Simulation summary

formula, functional, remark, result
Fm-3m LaS(100) on I4/mmm NbPd3(001), r²SCAN+rVV10, -, work of separation 2.03 J/m²; shortest distance across 2.60 Å; contact potential -2.38 eV
VN (100)/hexagonal La (0001), r²SCAN+rVV10, -, work of separation 2.25 J/m²; shortest distance across 2.48 Å; contact potential 0.38 eV
Mn₃Ga (001)/ZnTe (100), r²SCAN+rVV10, this method failed a lab check: work of separation, work of separation 1.69 J/m²
BaSiO₃ (001)/NaF (100), r²SCAN+rVV10, -, work of separation 0.41 J/m²; shortest distance across 2.37 Å; interface dipole 0.13 eV
LaS (100)/GeSe (100), r²SCAN+rVV10, this method failed a lab check: work of separation, work of separation 0.98 J/m²
Bi (0001) in contact with BaWO₄ (001), r²SCAN+rVV10, this method failed a lab check: a work of adhesion's change between two substrates, work of separation 0.28 J/m²; work of adhesion (at most twice the metal's surface energy) 0.28 J/m²; contact angle 96 degrees
RuAl (110) in contact with TaC (001), r²SCAN+rVV10, -, work of separation 3.22 J/m²; work of adhesion (at most twice the metal's surface energy) 3.22 J/m²; contact angle 79 degrees; spacing 1.69 Å
Si (110)/ZrSe₃ (001), r²SCAN+rVV10, -, work of separation 0.80 J/m²; shortest distance across 2.44 Å; interface dipole -0.12 eV
V (110) in contact with YTaO₄ (010), r²SCAN+rVV10, this method failed a lab check: a work of adhesion's change between two substrates, work of separation 2.06 J/m²; work of adhesion (at most twice the metal's surface energy) 2.06 J/m²; contact angle 107 degrees
P63/mmc AuSn(10-10) on P6/mmm LaZn5(10-10), r²SCAN+rVV10, -, work of separation 2.28 J/m²; shortest distance across 2.57 Å; contact potential 0.19 eV
Pnma LaInO3(001) on Pm-3m SrZrO3(110), r²SCAN+rVV10, -, work of separation 2.96 J/m²; shortest distance across 2.10 Å; interface dipole -0.11 eV
Y₂Ge₂O₇ (100)/Ca₂GeO₄ (101), r²SCAN+rVV10, -, work of separation 1.58 J/m²; shortest distance across 2.20 Å; interface dipole 3.08 eV
MgSc₂S₄ (110)/SiC (110) (F-43m), r²SCAN+rVV10, -, work of separation 1.32 J/m²; shortest distance across 2.11 Å; interface dipole -0.37 eV
trigonal La₂O₃ (0001)/SrMg₂N₂ (0001), r²SCAN+rVV10, -, work of separation 0.87 J/m²; shortest distance across 2.00 Å; interface dipole -0.14 eV
Cmcm Ta3N5(110) on P63mc AlN(11-20), r²SCAN+rVV10, -, work of separation 2.04 J/m²; shortest distance across 1.86 Å; interface dipole -0.18 eV
CsCuO (100)/K₂PtS₂ (001), r²SCAN+rVV10, -, work of separation 0.43 J/m²; shortest distance across 2.58 Å; interface dipole 0.55 eV
P42/mnm CoGa3(100) on P63/mmc La(0001), r²SCAN+rVV10, -, work of separation 2.90 J/m²; shortest distance across 2.60 Å; contact potential 1.08 eV
BaCu₂O₂ (100)/MgBe₂N₂ (0001), r²SCAN+rVV10, -, work of separation 0.99 J/m²; shortest distance across 1.66 Å; interface dipole -0.88 eV
SrCaSi (100)/BaO₂ (110), r²SCAN+rVV10, -, work of separation 1.14 J/m²; shortest distance across 2.15 Å; interface dipole 0.65 eV
ScAs (100)/Cu (100), r²SCAN+rVV10, -, work of separation 2.04 J/m²; shortest distance across 2.48 Å; contact potential -0.32 eV
K (100)/TiSi (110), r²SCAN+rVV10, -, work of separation 0.87 J/m²; shortest distance across 3.19 Å; contact potential -1.88 eV
TiAlN₂ (001) [rock salt (100)]/WB₂ (10-12), r²SCAN+rVV10, -, work of separation 3.43 J/m²; shortest distance across 2.11 Å; contact potential -3.01 eV
F-43m CdS(111)A on P-3m1 Ge2Sb2Te5(0001), r²SCAN+rVV10, -, work of separation 0.37 J/m²; shortest distance across 3.14 Å; interface dipole 0.50 eV
K (110) in contact with N-terminated tungsten carbide-structured TaN (0001), r²SCAN+rVV10, -, work of separation 1.89 J/m²; work of adhesion (at most twice the metal's surface energy) 0.26 J/m²; contact angle 0 degrees; spacing 2.04 Å
Hf₃Al₃C₅ (0001)/Cu₃Au (111), r²SCAN+rVV10, -, work of separation 2.80 J/m²; shortest distance across 2.43 Å; contact potential -2.23 eV
Ti₅Si₃ (10-11)/Ag₃AsSe₃ (11-20), r²SCAN+rVV10, this method failed a lab check: work of separation, work of separation 2.93 J/m²
Fe (110)/Cr₃C (010), r²SCAN+rVV10, -, work of separation 5.98 J/m²; shortest distance across 2.26 Å; contact potential 0.26 eV
ScNi₂ (111)/CrB₄ (001), r²SCAN+rVV10, -, work of separation 4.53 J/m²; shortest distance across 1.97 Å; contact potential 0.03 eV
GaAs (111)B/RuAl₂ (001), r²SCAN+rVV10, -, work of separation 1.88 J/m²; shortest distance across 2.54 Å; interface dipole 0.75 eV
Sr(111) on N-ended Ti3AlN(001) (antiperovskite structure), r²SCAN+rVV10, -, work of separation 1.37 J/m²; contact angle 0 degrees; spacing 2.53 Å
CdCl₂ (0001)/CaCd₂As₂ (0001), r²SCAN+rVV10, -, work of separation 0.25 J/m²; shortest distance across 3.12 Å; interface dipole -0.18 eV
Sc₂O₃ (100)/ScNbO₄ (010), r²SCAN+rVV10, -, work of separation 1.49 J/m²; shortest distance across 2.01 Å; interface dipole 0.20 eV